Simulation summary

| crystal | symmetry | system | theory | computed widest gap near the Fermi level [eV] | computed gap between filled and empty levels [eV] |
|---|---|---|---|---|---|
| Sb₂AsSe₂ | C2/m, no. 12 | substitutional P impurity at the Sb site (3-fold site), 1 in every 12 substituted | HSEsol | 0.344 | 0.344 |